{"compound": "gas-phase EI fragmentation FeBr2 + e⁻ → [FeBr]⁺ + Br + 2e⁻", "method": "r2SCAN-D4//ωB97X-D3(BJ)", "remark": "not checked against measurements", "thermochemical threshold E_th(0 K) [eV]": 11.98}
{"compound": "beta-Si3N4", "system": "Re_Si, overall spin moment 0 μB when the defect charge is -3, 1 μB when it is -4", "method": "r2SCAN", "remark": "one charge is never the lowest (negative U); an unsure charge correction; such barriers missed their lab check, and real ones can be far lower", "classical barrier for electron capture at charge state -3 (configuration-coordinate diagram) [eV]": 0.24, "Marcus barrier for electron capture in charge state -3 [eV]": 0.15}
{"compound": "gaseous GaH3(NCMe)", "system": "name: (acetonitrile)trihydridogallium", "method": "ωB97M-V//ωB97X-D3(BJ)", "N 2p contribution to the orbital occupied by the extra electron at the optimized anion geometry [%]": 36, "C 2p contribution to the orbital occupied by the extra electron at the optimized anion geometry [%]": 34, "C 2s contribution to the orbital occupied by the extra electron at the optimized anion geometry [%]": 12, "H 1s contribution to the orbital occupied by the extra electron at the optimized anion geometry [%]": 8, "portion of the geometry-optimised anion's extra-electron orbital falling outside the shells occupied in the free atoms [%]": 11, "root-mean-square orbital radius r_rms of the excess electron (relaxed anion) [Å]": 1.9}
{"compound": "layered h-Al0.67Sc0.33N (constrained flat) doped with 4.17 cat.% Ti and with C on 4.17% of the anion sites", "system": "fully relaxed, single Al30Sc16Ti2C2N46 SQS", "method": "HSE06 on r2SCAN+rVV10 geometries", "remark": "not checked against measurements", "valence-band maximum relative to that of the wurtzite phase, aligned at the anions [eV]": 0.96, "LUMO level relative to the wurtzite phase's LUMO, aligned at the anions [eV]": -0.67}
{"compound": "one Ti atom on a free-standing graphene membrane with a F-terminated nanopore made by removing one six-membered ring, with 6 rim atoms bearing one F each", "method": "HSE06+rVV10 on r2SCAN+rVV10 geometries", "remark": "the same calculation in r2SCAN+rVV10 missed its lab check", "ΔE_TS for atom permeation, referenced to the gas-phase atom [eV]": -0.98, "energy change from an adatom on the pristine sheet to the transition state for crossing the sheet [eV]": 0.36}
{"compound": "ferroelectric LiNbO3", "system": "H_O, Δμ_i = 0 for all elements, relative to the elemental phases", "method": "HSE06", "remark": "not checked against measurements", "defect formation enthalpy with the Fermi energy at midgap [eV]": 1.75, "most stable charge state with the Fermi level at midgap [e]": 3, "E_f(q = +3, E_F = E_VBM) [eV]": -6.09, "E_f(q = +1, E_F = E_VBM) [eV]": 0.40, "E_f(q = 0, E_F = E_VBM) [eV]": 4.78}
{"compound": "H-terminated Si0.5Ge0.5(100)-(2×1) (one H per dimer atom)", "system": "band of the bend of GeH bonded to Ge and two Si (mixed with the bend of GeH bonded to two Ge and Si; 4 modes per cell), supercell cross-section 1.2 nm²", "method": "rev-vdW-DF2", "remark": "one random arrangement of the alloy", "mean harmonic wavenumber weighted by IR intensity [cm⁻¹]": 531}
{"compound": "amorphous SiN:H containing 20 at.% hydrogen (modeled as Si44N62H26)", "system": "reaction Si-N + HF → Si-F + H-N of one molecule with one Si-N bond, representative scissile bond of 1.76 Å, attacked Si center 4-fold coordinated by N, departing N 3-fold by Si, angled 120° and 122° from that bond", "method": "PBE0-D3(BJ) on r2SCAN+rVV10 geometries", "remark": "the glass is a bond-switching model", "computed zone-centre energy gap of the cell prior to the molecule's arrival [eV]": 6.19, "computed band gap E_g of the simulation cell (Γ point, pre-reactive complex) [eV]": 6.14}
{"compound": "SiF(ads) + H(ads) → HF(ads) + Si(ads) on Si-terminated CoSi2(111)", "method": "harmonic transition-state theory on rev-vdW-DF2", "remark": "this method missed its lab check on barriers", "log10 of the forward rate coefficient in s⁻¹ per surface site at 200 °C, for unit coverages of the reactants": -8.5, "log10 of the forward rate coefficient in s⁻¹ per surface site at 300 °C, for unit coverages of the reactants": -4.6, "log10 of the forward rate coefficient in s⁻¹ per surface site at 400 °C, for unit coverages of the reactants": -1.8, "300 °C reverse rate constant per site at unit coverages, log10(k/s⁻¹)": 7.6}
{"compound": "diamond-cubic Ge", "system": "B_Ge–Sn_Ge center, at the measured lattice, charge -1, atom: Ge with 3 Ge at 2.44 to 2.45 Å and 1 Sn at 2.61 Å, 2.6 Å from the defect", "method": "PBEsol ΔSCF on r2SCAN geometries", "remark": "such values missed their lab check; one k-point can split like atoms by about 0.3 eV", "Ge 2p XPS chemical shift relative to the defect-free host [eV]": -0.32}
{"compound": "gas-phase dissociative ionization e⁻ + SiCl2(NCMe) → SiCl(NCMe) + Cl⁺ + 2 e⁻", "system": "NCMe: acetonitrile", "method": "r2SCAN-D4//ωB97X-D3(BJ)", "remark": "not checked against measurements", "thermochemical threshold E_th(0 K) [eV]": 16.88}
{"compound": "the gas-phase dissociative ionization e⁻ + Hf(CF3)Cl3 → HfCl3 + CF3⁺ + 2 e⁻", "method": "r2SCAN-D4//ωB97X-D3(BJ)", "remark": "not checked against measurements", "thermochemical threshold E_th(0 K) [eV]": 12.10}
{"compound": "unsupported ultrathin film of rutile-phase GeO2 (P42/mnm) consisting of 4 cation planes parallel to (101)", "system": "unpassivated", "method": "r2SCAN+rVV10", "remark": "not checked against measurements", "tensile (+) or compressive (−) surface stress along the cell's 4.40 Å axis [N/m]": 0.42, "surface stress f_⊥ (perpendicular to the 4.40 Å cell edge, positive for tension) [N/m]": 1.61, "absolute shear surface stress along the 4.40 Å lattice vector [N/m]": 0.00}
{"compound": "CH3* adlayer on Si-terminated ZrSi2(021) (cell axes c < a < b)", "system": "cell cross-section 0.92 nm^2", "method": "rev-vdW-DF2", "remark": "not checked against measurements; the surface itself rearranges; may be far too high, as forms that rebuild the surface were set aside", "average adsorption energy per adsorbate at a coverage of 9.8 nm⁻² (negative if bound) [eV]": -2.08, "average adsorption energy per adsorbate at a coverage of 10.9 nm⁻² (negative if bound) [eV]": -1.94}
{"compound": "the reaction MoHCp2* → MoCp2* + H* on Mo/N-terminated β-Mo2N(001)", "method": "rev-vdW-DF2", "remark": "this method missed its lab check", "forward barrier E_a,fwd, referenced to the adsorbed reactant [eV]": 0.30}
{"compound": "neutral Kr atom interacting with a neutral Cs atom in vacuum", "system": "ΔE = E_pair − ΣE_atom, lowest electronic state identified", "method": "scalar-relativistic r2SCAN", "remark": "not checked against measurements", "interatomic potential at 0.3 Å [eV]": 11430.0, "interatomic potential at 0.35 Å [eV]": 7803.2, "interatomic potential at 0.4 Å [eV]": 5364.2, "interatomic potential at 0.45 Å [eV]": 3812.1, "interatomic potential at 0.5 Å [eV]": 2812.1, "interatomic potential at 0.6 Å [eV]": 1641.9}